Computed values

Crystal	Space group	System	Theory	Remark	Result
orthorhombic AlZr	Cmcm	Al monovacancy (VAl)	r²SCAN + transition-state theory with r²SCAN vibrations	this method missed its lab check on diffusion in compounds; uses lower magnetic states in which it wasn't relaxed	log10 of the defect's own diffusion coefficient in cm²/s at 300 °C (along c) -12.0
zinc-blende AlP	F4̄3m	Cu interstitial (Cuᵢ), charge +1	HSE06 (partly with r²SCAN force constants) + T-matrix	not checked against measurements; the defect's scattering is probably a little low; a weak resonance can come from the cell's size	resonant phonon-scattering frequency 2.5 THz
dissociative attachment process e + GeOI → O + GeI⁻ in the gas phase	-	-	B2GP-PLYP-D3(BJ)//ωB97X-D3(BJ)	not checked against measurements	thermochemical threshold energy at 0 K 2.63 eV
Co (0001), bare	-	reaction Ru(EtCp)2 → Ru(EtCp)* + EtCp* (Ru(EtCp)2 = bis(ethylcyclopentadienyl)ruthenium) at a full inhibitor layer of acetic acid (bound by AcOH → C2H3O2* + ½ H2; 6.8 per nm²), 1.47 nm² cell, gas at 10 Pa	transition-state theory on rev-vdW-DF2//r²SCAN+rVV10	not checked against measurements; a structure isn't fully relaxed; a surface atom is drawn up, over an unknown barrier; from a constrained structure, not a true saddle; the final products' energy is unknown; with estimated vibrations	log10 of the net rate per site in s⁻¹, ignoring competing reactions (150 °C) -60.0; log10 of the net rate per site in s⁻¹, ignoring competing reactions (250 °C) -48.8; log10 of the net rate per site in s⁻¹, ignoring competing reactions (350 °C) -41.1
MoO₂Cl on O-precovered Mo(110) (8.0 O/nm²)	-	1.12 nm² cell	RPBE//rev-vdW-DF2	the same calculation in rev-vdW-DF2 missed its lab check on clean surfaces; the layer rearranges into a higher form than its reference, and a lower one may exist; an adsorbed state may be short-lived	change in adsorption energy from the clean surface (positive if weaker) 1.22 eV
gas-phase reaction Mo(MeCp)(CO)(NO) + B(OH)(OSiH3)2 → MoH(OB(OSiH3)2)(MeCp)(CO)(NO)	-	second reactant: a molecular model of boron's hydroxyl; surface modeled: silica	ωB97M-V//ωB97X-D3(BJ)	-	Eckart tunneling factor at the highest transition state (100 °C) 1; Eckart tunneling factor at the highest transition state (200 °C) 1; Eckart tunneling factor at the highest transition state (300 °C) 1; Eckart tunneling factor at the highest transition state (400 °C) 1
the gas-phase dissociation SiF3(OtBu) → SiF3 + OtBu	-	-	r²SCAN-D4//ωB97X-D3(BJ)	not checked against measurements	bond dissociation energy at 0 K 5.19 eV
reaction of HCl with YCl₂(H₂O)–OY(OH)₂(H₂O) (model compound for Y₂O₃) that cleaves the Y–O linkage in aqueous solution	-	3 further explicit waters, etchant at 1 mol/L, its parts already together, a path on which the metal first binds the new group	ωB97M-V/SMD//B3LYP-D4	this method missed its lab check; includes the metal's uptake of water; the metal may hold too few waters; forms with a further bridge, which can be much lower, were left out	electronic energy of the product complex relative to the separated reactants -170.4 kJ/mol